{"compound": "Ba1 Co1 O1 Se1", "space_group": "Cmcm", "method": "GGA-PBEsol", "longest Se bond length in the first coordination shell [Å]": 2.395}
{"compound": "strontium zinc nitride (Sr2ZnN2)", "space_group": "I4/mmm", "method": "GGA-PBEsol", "remark": "doubtful", "orientationally averaged electronic relative permittivity ε_r,∞": 6.484, "long-wavelength refractive index n_∞ averaged over polarisation directions": 2.546}